Computed values

formula & space group & functional & vibrational free energy at 50 K [meV/atom] & vibrational free energy at 100 K [meV/atom] & vibrational free energy at 200 K [meV/atom] & vibrational free energy at 298 K [meV/atom] & vibrational free energy at 600 K [meV/atom] & vibrational free energy at 1000 K [meV/atom] \\
\hline
Mn$_{4}$LiO$_{8}$ & P2$_{1}$2$_{1}$2$_{1}$, no. 19 & r2SCAN+U & 79 & 78 & 73 & 62 & -5 & -149 \\
6H-RbMgCl3 & P63/mmc & r2SCAN+rVV10 & 27 & 22 & -2 & -36 & -184 & -441 \\
V$_{2}$O$_{3}$F & Imma, no. 74 & r2SCAN+U & 70 & 70 & 63 & 50 & -25 & -181 \\
MgMnTi2O6 & R3 & r2SCAN+U & 71 & 70 & 64 & 50 & -26 & -182 \\
MgCa$_{2}$AsP & Cmc2$_{1}$, no. 36 & r2SCAN & 36 & 33 & 17 & -9 & -132 & -354 \\
ilmenite-type MnGeO3 & R-3 & r2SCAN+U & 71 & 70 & 62 & 48 & -31 & -191 \\
SnMgAg$_{2}$Te$_{4}$ & I$\bar{4}$, no. 82 & r2SCAN+rVV10 & 19 & 11 & -20 & -62 & -236 & -526 \\
BaSr2O3 & P-3m1 & r2SCAN & 37 & 34 & 17 & -9 & -133 & -355 \\
GeTeSe & P1 & r2SCAN+rVV10 & 24 & 17 & -10 & -48 & -209 & -481 \\
half-Heusler SnPtTi & F$\bar{4}$3m, no. 216 & r2SCAN & 31 & 27 & 9 & -20 & -153 & -388 \\
MnRb$_{2}$S$_{2}$ & Ibam, no. 72 & r2SCAN+rVV10 & 26 & 20 & -5 & -40 & -193 & -455 \\
V3CP & Cmcm & r2SCAN & 63 & 62 & 55 & 39 & -45 & -213 \\